Calculated properties

- In6AsSb5 (C2), neutral Sb vacancy (site 5 of 5), 36-atom cell: r2SCAN meta-GGA average outward displacement of the defect's nearest neighbors -0.421 Å, maximum atomic displacement in the host lattice 0.600 Å